Calculated properties

When tricarbonyl(1,3-cyclohexadiene)ruthenium adsorbed on a full inhibitor layer of butylphosphonic acid (bound by BuPO3H2 + OH* → PC4H10O3* + H2O; 3.4 per nm²), less one molecule per cell, on amorphous SiO$_{2}$ film surface with an areal OH density of 4.1/nm² (1.45 nm² supercell) is calculated with transition-state theory on ωB97M-V//r²SCAN+rVV10 (remark: not checked against measurements; one patch of a glass that a learned potential made; the slab has a lower form; with estimated vibrations), the activation energy of non-dissociative desorption at 250 °C (Arrhenius) is 0.83 eV, the common logarithm of k$_{des}$ in s⁻¹ for the molecularly adsorbed species leaving intact at 150 °C is 8.2, the common logarithm of k$_{des}$ in s⁻¹ for the molecularly adsorbed species leaving intact at 250 °C is 10.1 and the common logarithm of k$_{des}$ in s⁻¹ for the molecularly adsorbed species leaving intact at 350 °C is 11.4.
We ran transition-state theory on r²SCAN+rVV10 on bis(ethylbenzene)molybdenum adsorbed on a full inhibitor layer of acetic acid (bound by AcOH → C2H3O2* + ½ H2; 7.4 per nm²) on clean W(110) (1.48 nm² supercell) (remark: not checked against measurements; with estimated vibrations) and found that its activation energy of non-dissociative desorption at 250 °C (Arrhenius) is 0.65 eV, its log10(A$_{des}$ / s⁻¹) for molecular desorption at 250 °C is 18.4, its common logarithm of k$_{des}$ in s⁻¹ for the molecularly adsorbed species leaving intact at 150 °C is 10.7 and its common logarithm of k$_{des}$ in s⁻¹ for the molecularly adsorbed species leaving intact at 250 °C is 12.2.
We ran transition-state theory on r²SCAN+rVV10 on tetrakis(ethylmethylamido)hafnium adsorbed on bare TiN(100) (1.16 nm² cell) (remark: not checked against measurements; crowded by its periodic images) and found that its activation energy of non-dissociative desorption at 250 °C (Arrhenius) is 2.77 eV, its log10(A$_{des}$ / s⁻¹) for molecular desorption at 250 °C is 24.7, its common logarithm of k$_{des}$ in s⁻¹ for the molecularly adsorbed species leaving intact at 150 °C is -8.4, its common logarithm of k$_{des}$ in s⁻¹ for the molecularly adsorbed species leaving intact at 250 °C is -2.0, its common logarithm of k$_{des}$ in s⁻¹ for the molecularly adsorbed species leaving intact at 350 °C is 2.3 and its common logarithm of k$_{des}$ in s⁻¹ for the molecularly adsorbed species leaving intact at 450 °C is 5.3.
We ran transition-state theory on optB88-vdW//r²SCAN+rVV10 on tetraisopropoxohafnium adsorbed on a full inhibitor layer of acetylacetone (enol) (bound by Hacac + NH2* → C5H7O2* + NH3; 3.4 per nm²), less one molecule per cell, on a-Si$_{3}$N$_{4}$ with an areal density of 4.3 per nm² for NH$_{2}$ and 4.3 per nm² for NH (1.16 nm² supercell) (remark: not checked against measurements; crowded by its periodic images; one patch of a glass that a learned potential made; the slab has a lower form; with estimated vibrations) and found that its activation energy of non-dissociative desorption at 250 °C (Arrhenius) is 1.55 eV, its common logarithm of k$_{des}$ in s⁻¹ for the molecularly adsorbed species leaving intact at 150 °C is 4.7, its common logarithm of k$_{des}$ in s⁻¹ for the molecularly adsorbed species leaving intact at 250 °C is 8.2 and its common logarithm of k$_{des}$ in s⁻¹ for the molecularly adsorbed species leaving intact at 350 °C is 10.6.
When trimethylaluminium adsorbed on a full inhibitor layer of (dimethylamino)trimethylsilane (bound by SiMe3(NMe2) + H* → SiC3H9* + C2H7N; 2.7 per nm²), less one molecule per cell, on amorphous Al$_{2}$O$_{3}$ film surface with an areal OH density of 7.2/nm² (1.11 nm² supercell) is calculated with transition-state theory on optB88-vdW//r²SCAN+rVV10 (remark: not checked against measurements; one patch of a glass that a learned potential made; the slab has a lower form; with estimated vibrations), the activation energy of non-dissociative desorption at 250 °C (Arrhenius) is 1.81 eV, the common logarithm of k$_{des}$ in s⁻¹ for the molecularly adsorbed species leaving intact at 150 °C is -2.6, the common logarithm of k$_{des}$ in s⁻¹ for the molecularly adsorbed species leaving intact at 250 °C is 1.5 and the common logarithm of k$_{des}$ in s⁻¹ for the molecularly adsorbed species leaving intact at 350 °C is 4.3.
We ran transition-state theory on optB88-vdW//r²SCAN+rVV10 on bis(ethylcyclopentadienyl)ruthenium adsorbed on a full inhibitor layer of HCOOH (bound by HCOOH → CHO2* + ½ H2; 7.6 per nm²), less one molecule per cell, on clean Ru(0001) (1.57 nm² supercell) (remark: not checked against measurements; with estimated vibrations) and found that its activation energy of non-dissociative desorption at 250 °C (Arrhenius) is 0.89 eV, its common logarithm of k$_{des}$ in s⁻¹ for the molecularly adsorbed species leaving intact at 150 °C is 7.7, its common logarithm of k$_{des}$ in s⁻¹ for the molecularly adsorbed species leaving intact at 250 °C is 9.7 and its common logarithm of k$_{des}$ in s⁻¹ for the molecularly adsorbed species leaving intact at 350 °C is 11.1.
We ran transition-state theory on optB88-vdW//r²SCAN+rVV10 on butanoic acid adsorbed on clean Mo(110) (1.12 nm² supercell) (remark: not checked against measurements) and found that its activation energy of non-dissociative desorption at 250 °C (Arrhenius) is 1.81 eV, its common logarithm of k$_{des}$ in s⁻¹ for the molecularly adsorbed species leaving intact at 150 °C is -3.2, its common logarithm of k$_{des}$ in s⁻¹ for the molecularly adsorbed species leaving intact at 250 °C is 1.0, its common logarithm of k$_{des}$ in s⁻¹ for the molecularly adsorbed species leaving intact at 350 °C is 3.8 and its common logarithm of k$_{des}$ in s⁻¹ for the molecularly adsorbed species leaving intact at 450 °C is 5.8.
We ran transition-state theory on optB88-vdW//r²SCAN+rVV10 on dimethylbis(methylcyclopentadienyl)hafnium adsorbed on amorphous HfO2 with 6.7 OH per nm² (1.19 nm² cell) (remark: not checked against measurements; crowded by its periodic images; one patch of a glass that a learned potential made) and found that its activation energy of non-dissociative desorption at 250 °C (Arrhenius) is 1.42 eV, its common logarithm of k$_{des}$ in s⁻¹ for the molecularly adsorbed species leaving intact at 150 °C is 1.1, its common logarithm of k$_{des}$ in s⁻¹ for the molecularly adsorbed species leaving intact at 250 °C is 4.4, its common logarithm of k$_{des}$ in s⁻¹ for the molecularly adsorbed species leaving intact at 350 °C is 6.6 and its common logarithm of k$_{des}$ in s⁻¹ for the molecularly adsorbed species leaving intact at 450 °C is 8.1.
We ran transition-state theory on HSE06-D3(BJ)//r²SCAN+rVV10 on (ethylcyclopentadienyl)(pyrrolyl)ruthenium adsorbed on model native oxide of W: a-WO$_{3}$, 4.1 OH nm⁻² (1.46 nm² supercell) (remark: not checked against measurements; one patch of a glass that a learned potential made) and found that its activation energy of non-dissociative desorption at 250 °C (Arrhenius) is 1.46 eV, its common logarithm of k$_{des}$ in s⁻¹ for the molecularly adsorbed species leaving intact at 150 °C is 1.3, its common logarithm of k$_{des}$ in s⁻¹ for the molecularly adsorbed species leaving intact at 250 °C is 4.6, its common logarithm of k$_{des}$ in s⁻¹ for the molecularly adsorbed species leaving intact at 350 °C is 6.9 and its common logarithm of k$_{des}$ in s⁻¹ for the molecularly adsorbed species leaving intact at 450 °C is 8.5.
When 1,3-diisopropylimidazol-2-ylidene adsorbed on clean Cu(111) (1.48 nm² supercell) is calculated with transition-state theory on optB88-vdW//r²SCAN+rVV10 (remark: not checked against measurements), the activation energy of non-dissociative desorption at 250 °C (Arrhenius) is 2.04 eV, the common logarithm of k$_{des}$ in s⁻¹ for the molecularly adsorbed species leaving intact at 150 °C is -6.4, the common logarithm of k$_{des}$ in s⁻¹ for the molecularly adsorbed species leaving intact at 250 °C is -1.7, the common logarithm of k$_{des}$ in s⁻¹ for the molecularly adsorbed species leaving intact at 350 °C is 1.4 and the common logarithm of k$_{des}$ in s⁻¹ for the molecularly adsorbed species leaving intact at 450 °C is 3.6.
We ran transition-state theory on HSE06-D3(BJ)//r²SCAN+rVV10 on tetrakis(tert-butoxo)hafnium adsorbed on amorphous TiO$_{2}$ film surface with an areal OH density of 4.1/nm² (1.46 nm² supercell) (remark: not checked against measurements; crowded by its periodic images; one patch of a glass that a learned potential made) and found that its activation energy of non-dissociative desorption at 250 °C (Arrhenius) is 2.55 eV, its common logarithm of k$_{des}$ in s⁻¹ for the molecularly adsorbed species leaving intact at 150 °C is -8.4, its common logarithm of k$_{des}$ in s⁻¹ for the molecularly adsorbed species leaving intact at 250 °C is -2.6, its common logarithm of k$_{des}$ in s⁻¹ for the molecularly adsorbed species leaving intact at 350 °C is 1.3 and its common logarithm of k$_{des}$ in s⁻¹ for the molecularly adsorbed species leaving intact at 450 °C is 4.1.